First-principles data

## amorphous SiO2 film surface with an areal OH density of 4.1/nm², reaction O-H* + Ru(EtCp)2 → O-Ru(EtCp)* + EtCpH (Ru(EtCp)2 = bis(ethylcyclopentadienyl)ruthenium) at a full inhibitor layer of pivalic acid (bound by tBuCOOH + OH* → C5H9O2* + H2O; 2.8 per nm²), less one molecule per cell,, 1.45 nm² periodic slab model
rev-vdW-DF2//r2SCAN+rVV10 results
remark: not checked against measurements; an unconfirmed saddle; one patch of a glass that a learned potential made; the slab has a lower form
apparent barrier (transition state vs. separated reactants): 1.20 eV
activation energy from the adsorbed state: 2.10 eV

## amorphous HfO2 with 6.7 OH per nm², reaction [C5H7O2]* + Ru(tmm)(CO)3 → [C5H7O2]Ru(tmm)(CO)2* + CO (Ru(tmm)(CO)3 = tricarbonyl(trimethylenemethane)ruthenium) at a full inhibitor layer of acetylacetone (enol) (bound by Hacac + OH* → C5H7O2* + H2O; 3.3 per nm²), less one molecule per cell,, 1.19 nm² cell
HSE06-D3(BJ)//r2SCAN+rVV10 results
remark: not checked against measurements; an unconfirmed saddle; one patch of a glass that a learned potential made
apparent barrier (transition state vs. separated reactants): 1.69 eV
activation energy from the adsorbed state: 2.25 eV

## a-Si3N4 with an areal density of 4.3 per nm² for NH2 and 4.3 per nm² for NH, reaction N-H* + Ru(cymene)(chd) → N-Ru(cymene)(chd·H)* (Ru(cymene)(chd) = (1,3-cyclohexadiene)(p-cymene)ruthenium) at a full inhibitor layer of acetic acid (bound by AcOH + NH2* → C2H3O2* + NH3; 4.3 per nm²), less one molecule per cell,, 1.16 nm² periodic slab model
rev-vdW-DF2//r2SCAN+rVV10 results
remark: not checked against measurements; a spectator ligand has slipped on or left its metal; an unconfirmed saddle; its edge-sharing tetrahedra may be unusually reactive; one patch of a glass that a learned potential made; the slab has a lower form
apparent barrier (transition state vs. separated reactants): 1.45 eV
activation energy from the adsorbed state: 2.33 eV
transition-state energy difference between the inhibited and uninhibited surfaces (inhibited − uninhibited, each at its best site): 0.76 eV

## clean (0001) facet of Ru, reaction HfCp(NMe2)3 → C11H22HfN3* + H* (by C-H scission; HfCp(NMe2)3 = (cyclopentadienyl)tris(dimethylamido)hafnium) at a full inhibitor layer of (dimethylamino)trimethylsilane (bound by SiMe3(NMe2) → SiC5H14N* + ½ H2; 1.9 per nm²), 1.57 nm² periodic slab model
r2SCAN+rVV10 results
remark: not checked against measurements; an unconfirmed saddle; the inhibitors move aside, over an unknown barrier
apparent barrier (transition state vs. separated reactants): 0.39 eV
activation energy from the adsorbed state: 0.64 eV
transition-state energy difference between the inhibited and uninhibited surfaces (inhibited − uninhibited, each at its best site): 3.44 eV

## clean (110) facet of W, reaction HfI4 → HfI3* + I* at a full inhibitor layer of butanethiol (bound by BuSH → C4H9* + S* + ½ H2; 2.7 per nm²), 1.48 nm² periodic slab model
r2SCAN+rVV10 results
remark: not checked against measurements; from a constrained structure, not a true saddle; the inhibitors move aside, over an unknown barrier; the top may be a constrained point on the way into the layer
apparent barrier (transition state vs. separated reactants): -0.24 eV
transition-state energy difference between the inhibited and uninhibited surfaces (inhibited − uninhibited, each at its best site): 4.96 eV

## a-Si:H with C_H = 10 at.% (simulation cell: H12Si108), reaction Si-Si + H2O → Si-OH + H-Si of one molecule with one Si-Si bond, at one 2.43 Å bond picked for a low transition state and for a low product, with the attacked Si bonded to 4 Si, and the leaving Si to 4 Si at angles of 62°, 91° and 119° to the bond
PBE0-D3(BJ) on r2SCAN+rVV10 geometries results
remark: barely checked against measurements; a learned potential made the glass; some cells of the glass have a lower form; probably about 0.2 eV too low, to judge by coupled cluster on molecules; the highest of 2 saddles
transition-state energy relative to the gas-phase molecule and pristine glass: 0.66 eV

## clean (111) facet of Cu, reaction Ru(EtCp)2 → Ru(EtCp)* + EtCp* (Ru(EtCp)2 = bis(ethylcyclopentadienyl)ruthenium) at a full inhibitor layer of butylamine (bound by BuNH2 → C4H10N* + ½ H2; 6.1 per nm²), 1.48 nm² periodic slab model
optB88-vdW//r2SCAN+rVV10 results
remark: not checked against measurements; a surface atom is drawn up, over an unknown barrier; from a constrained structure, not a true saddle; its electronic state is in doubt
apparent barrier (transition state vs. separated reactants): 3.58 eV
activation energy from the adsorbed state: 4.13 eV
transition-state energy difference between the inhibited and uninhibited surfaces (inhibited − uninhibited, each at its best site): 3.81 eV

## amorphous Al2O3 film surface with an areal OH density of 7.2/nm², reaction O-H* + MoCl5 → O-MoCl4* + HCl at a full inhibitor layer of pyrrole (bound by pyrrole + OH* → C4H4N* + H2O; 2.7 per nm²), less one molecule per cell,, 1.11 nm² periodic slab model
optB88-vdW//r2SCAN+rVV10 results
remark: not checked against measurements; an unconfirmed saddle; one patch of a glass that a learned potential made; the slab has a lower form
apparent barrier (transition state vs. separated reactants): -0.89 eV
activation energy from the adsorbed state: 0.88 eV
transition-state energy difference between the inhibited and uninhibited surfaces (inhibited − uninhibited, each at its best site): 0.34 eV